Simulation summary

Task: estimate the r2SCAN50 result for ordered Ga0.75Al0.25P0.25Sb0.75 in Pmm2, no. 25.
Answer: computed direct gap Eg,dir 2.933 eV

Q: What does optB88-vdW give for Sr2LaSbO6 in C2/m?
A: The computed direct gap Eg,dir is 3.195 eV.